crystal & space group & case & functional & remark & result \\
\hline
ZnGeO3 & C2/c & +3.6% uniaxial strain along [001] & rigid-ion Morse (force field) & - & strain energy 7.245 meV per atom; uniaxial stress (tension positive) 5.088 GPa \\
V2Nb4C3N3 & P3m1 & (11-20) plane strained biaxially by +2% & PET-OMat-S (machine-learned potential) & - & strain energy 10.22 meV per atom; average in-plane stress (σxx + σyy)/2 (tensile > 0) 7.136 GPa \\
TaW3Si8 & Pmmm & +1% biaxial strain in the (001) plane & SevenNet-l3i5 (machine-learned potential) & - & strain energy 3.612 meV per atom; average in-plane stress (σxx + σyy)/2 (tensile > 0) 4.110 GPa \\
Mg2SSe & P3m1 & +2% strain along [0001], no Poisson relaxation & DFT (PBEsol) & - & strain energy 2.187 meV per atom; uniaxial stress (tension positive) 1.480 GPa \\
C15 V2Zr & Fd-3m & (110) plane strained biaxially by +1%, remaining dimensions unchanged & SevenNet-l3i5 (machine-learned potential) & - & strain energy 2.765 meV per atom; average in-plane stress (σxx + σyy)/2 (tensile > 0) 2.595 GPa \\
Ga2Al2SnO8 & C2/m & +1% biaxial strain in the (100) plane & r2SCAN meta-GGA & - & strain energy 2.413 meV per atom; average in-plane stress (σxx + σyy)/2 (tensile > 0) 3.449 GPa \\
AlGaNAs & P3m1 & +4.5% [1-100] uniaxial strain & rev-vdW-DF2 & doubtful & strain energy 7.446 meV per atom \\
Ni3Fe2Mn & P2/m & (001) plane strained biaxially by +1% & MEAM (force field) & - & strain energy 2.091 meV per atom; average in-plane stress (σxx + σyy)/2 (tensile > 0) 2.848 GPa \\
Sr5Sb3O12 & P-1 & +0.8% [010] uniaxial strain & MACE-MPA-0 (machine-learned potential) & - & strain energy 0.381 meV per atom; uniaxial stress (tension positive) 1.042 GPa \\
In3GaAsSb3 & Pmm2 & +3.6% shear strain between [100] and [010] & PET-MAD-S 1.6 (machine-learned potential) & - & strain energy 1.994 meV per atom; shear stress 0.566 GPa \\
wurtzite GaSb & P63mc & +1.2% uniaxial strain along [11-20] & r2SCAN meta-GGA & - & strain energy 1.072 meV per atom; uniaxial stress (tension positive) 1.058 GPa \\
SnGe5Se2Te4 & Cm & +2% uniaxial strain along [001], other dimensions held & PET-OMat-S (machine-learned potential) & - & strain energy 2.345 meV per atom; uniaxial stress (tension positive) 1.267 GPa \\
zirconium titanate & P2/c & (010) plane strained biaxially by -1% & DFT (PBE) & - & strain energy 1.490 meV per atom; average in-plane stress (σxx + σyy)/2 (tensile > 0) -1.849 GPa \\
Si3As3N & P63/m & -1.5% biaxial strain in the (0001) plane & DFT (PBEsol) & - & strain energy 2.829 meV per atom; average in-plane stress (σxx + σyy)/2 (tensile > 0) -1.440 GPa \\
MoWSe2Te2 & P3m1 & -0.8% [1-100] uniaxial strain & PBE+D3(BJ) & - & strain energy 0.708 meV per atom; uniaxial stress (tension positive) -1.295 GPa \\
antiperovskite GaCr3N & - & (001) plane strained biaxially by -2.4% & SevenNet-0 (machine-learned potential) & - & strain energy 16.92 meV per atom; average in-plane stress (σxx + σyy)/2 (tensile > 0) -10.40 GPa \\
CuAuCsCl3 & Ama2 & +1.6% strain along [100], no Poisson relaxation & PET-MAD-S 1.6 (machine-learned potential) & - & strain energy 0.722 meV per atom; uniaxial stress (tension positive) 0.484 GPa \\
lanthanum lutetium oxide & P3m1 & +1% [0001] uniaxial strain & SevenNet-l3i5 (machine-learned potential) & - & strain energy 0.481 meV per atom; uniaxial stress (tension positive) 1.043 GPa \\
C15 Laves phase Pd2Ba & - & (001) plane strained biaxially by +0.8% & RPBE & - & strain energy 0.543 meV per atom; average in-plane stress (σxx + σyy)/2 (tensile > 0) 0.472 GPa \\
CrTiC2 & R-3m & (11-20) plane strained biaxially by +0.75% & PET-OMAD-S (machine-learned potential) & - & strain energy 1.829 meV per atom; average in-plane stress (σxx + σyy)/2 (tensile > 0) 4.326 GPa \\
Ga2In2SeTe3 & Fmm2 & +4.5% [010] uniaxial strain & LAK & - & strain energy 4.889 meV per atom; uniaxial stress (tension positive) 1.016 GPa \\
Cd3Zn3S5Se & Cm & +1% biaxial strain in the (001) plane & PET-OMAD-S (machine-learned potential) & - & strain energy 1.453 meV per atom; average in-plane stress (σxx + σyy)/2 (tensile > 0) 1.018 GPa \\
Li4Cl3Br & Cmmm & -3% strain along [100], no Poisson relaxation & vdW-DF2 & - & strain energy 3.567 meV per atom; uniaxial stress (tension positive) -2.094 GPa \\
MgInAlO4 & Imma & -2% uniaxial strain along [001] & BLYP & - & strain energy 1.977 meV per atom; uniaxial stress (tension positive) -2.558 GPa \\
NiCoFe2 & P4/mmm & -0.5% [001] uniaxial strain & EAM (force field) & doubtful: it relaxed to a cell whose proportions differ from the given one's by over 8% & strain energy 0.039 meV per atom; uniaxial stress (tension positive) -0.225 GPa \\
Sr2MnS4 & I4/mmm & +1.2% biaxial strain in the (001) plane & DFT (PBEsol) & doubtful & strain energy 2.094 meV per atom \\
Mg2SnSiO6 & R3 & +3% biaxial strain in the (0001) plane & SevenNet-0 (machine-learned potential) & - & strain energy 22.27 meV per atom; average in-plane stress (σxx + σyy)/2 (tensile > 0) 11.22 GPa \\
zinc blende manganese mononitride & F-43m & (110) plane strained biaxially by -1% & r2SCAN meta-GGA & - & strain energy 1.575 meV per atom; average in-plane stress (σxx + σyy)/2 (tensile > 0) -2.457 GPa \\
lanthanum aluminate & Imma & under +1.12% shear between [100] and [010] & AM05 & - & strain energy 0.421 meV per atom; shear stress 1.284 GPa \\
Cd3S2Se & P3m1 & -1% biaxial strain in the (10-10) plane & PET-OMAD-S (machine-learned potential) & - & strain energy 1.184 meV per atom; average in-plane stress (σxx + σyy)/2 (tensile > 0) -0.739 GPa \\
Zn6S5Te & Cm & +2% [100] uniaxial strain & Stillinger-Weber (force field) & - & strain energy 2.188 meV per atom; uniaxial stress (tension positive) 1.629 GPa \\
WMoN2 & Pmc21 & +1.5% biaxial strain in the (100) plane & SevenNet-l3i5 (machine-learned potential) & - & strain energy 9.115 meV per atom; average in-plane stress (σxx + σyy)/2 (tensile > 0) 9.447 GPa \\